Calculated properties

The reaction O-[C3H9Si]* + RuCpEt(CO)2 → O-Ru(C5H5)(CO)2* + [C3H9Si]Et (RuCpEt(CO)2 = dicarbonyl(cyclopentadienyl)(ethyl)ruthenium) at a full inhibitor layer of (dimethylamino)trimethylsilane (bound by SiMe3(NMe2) + H* → SiC3H9* + C2H7N; 2.8 per nm²), less one molecule per cell, on amorphous SiO2 with 4.1 OH per nm² (1.45 nm² cell, gas at 10 Pa) was studied in transition-state theory on HSE06-D3(BJ)//r²SCAN+rVV10 (remark: not checked against measurements; from a constrained structure, not a true saddle; one patch of a glass that a learned potential made; the slab has a lower form; with estimated vibrations), where its base-10 logarithm of the unimolecular rate constant from the adsorbed state in s⁻¹ at 250 °C equals -37.4. Within transition-state theory on HSE06-D3(BJ)//r²SCAN+rVV10, the reaction MoCl5 → MoCl4* + Cl* at a full inhibitor layer of butylsilane (bound by SiH3(nBu) + H* → SiC4H11* + H2; 2.7 per nm²) on non-crystalline Al₂O₃ with 7.2 surface OH groups per square nanometer (surface cell area 1.11 nm², p = 10 Pa) (remark: not checked against measurements; an unconfirmed saddle; one patch of a glass that a learned potential made; the slab has a lower form; with estimated vibrations) is found to have a base-10 logarithm of the unimolecular rate constant from the adsorbed state in s⁻¹ at 400 °C of 4.3. The reaction O-H* + Ru(tmm)(CO)3 → O-Ru(CO)3(tmm·H)* (Ru(tmm)(CO)3 = tricarbonyl(trimethylenemethane)ruthenium) at a full inhibitor layer of bis(dimethylamino)dimethylsilane (bound by SiMe2(NMe2)2 + H* → SiC4H12N* + C2H7N; 2.0 per nm²) on β-Si₃N₄(0001) with 6.0 × 10¹⁴ cm⁻² OH and 6.0 × 10¹⁴ cm⁻² NH (surface cell area 1.50 nm², p = 10 Pa) was studied in transition-state theory on ωB97M-V//r²SCAN+rVV10 (remark: not checked against measurements; a structure isn't fully relaxed; from a constrained structure, not a true saddle; the slab has a lower form; with estimated vibrations), where its base-10 logarithm of the unimolecular rate constant from the adsorbed state in s⁻¹ at 250 °C equals -25.0. The reaction Ru(tmm)(CO)3 → Ru(tmm)(CO)2* + CO (Ru(tmm)(CO)3 = tricarbonyl(trimethylenemethane)ruthenium) at a full inhibitor layer of trimethoxy(propyl)silane (bound by Si(nPr)(OMe)3 + H* → SiC5H13O2* + CH4O; 2.5 per nm²), less one molecule per cell, on non-crystalline HfO₂ with 6.7 surface OH groups per square nanometer (surface cell area 1.19 nm², p = 10 Pa) was studied in transition-state theory on HSE06-D3(BJ)//r²SCAN+rVV10 (remark: not checked against measurements; one patch of a glass that a learned potential made; with estimated vibrations), where its base-10 logarithm of the unimolecular rate constant from the adsorbed state in s⁻¹ at 250 °C equals -6.2. The reaction RuCp2 → C10H9Ru* + H* (by C-H scission, with the H going to the surface's N; RuCp2 = bis(cyclopentadienyl)ruthenium) at a full inhibitor layer of butanal (bound by butanal → C4H7O* + ½ H2; 5.6 per nm²), less one molecule per cell, on bare TiN(100) surface (surface cell area 1.78 nm², p = 10 Pa) was studied in transition-state theory on rev-vdW-DF2//r²SCAN+rVV10 (remark: not checked against measurements; a spectator ligand has slipped on or left its metal; an unconfirmed saddle; with estimated vibrations), where its base-10 logarithm of the unimolecular rate constant from the adsorbed state in s⁻¹ at 250 °C equals -18.3. The reaction MoCl5 → MoCl4* + Cl* at a full inhibitor layer of C6H6 (bound by C6H6 → C6H5* + ½ H2; 2.7 per nm²), less one molecule per cell, on pristine W(110) (surface cell area 1.48 nm², p = 10 Pa) was studied in transition-state theory on optB88-vdW//r²SCAN+rVV10 (remark: not checked against measurements; from a constrained structure, not a true saddle; with estimated vibrations), where its base-10 logarithm of the unimolecular rate constant from the adsorbed state in s⁻¹ at 400 °C equals 11.8. Within transition-state theory on rev-vdW-DF2//r²SCAN+rVV10, the reaction Ru(chd)(CO)3 → Ru(chd)(CO)2* + CO* (Ru(chd)(CO)3 = tricarbonyl(1,3-cyclohexadiene)ruthenium) at a full inhibitor layer of butanethiol (bound by BuSH → C4H9S* + ½ H2; 5.7 per nm²), less one molecule per cell, on pristine Ru(0001) (surface cell area 1.57 nm², p = 10 Pa) (remark: not checked against measurements; from a constrained structure, not a true saddle; other bonds change too; the inhibitors move aside, over an unknown barrier; the top may be a constrained point on the way into the layer; with estimated vibrations) is found to have a base-10 logarithm of the unimolecular rate constant from the adsorbed state in s⁻¹ at 250 °C of -4.7.